Calculated properties

According to non-SCC DFTB (tight binding), silicon carbide (SiC) in Amm2 (ε_biax = +2% in the (001) plane) has a strain energy Es of 10.73 meV per atom and a mean biaxial stress (tension positive) of 7.290 GPa.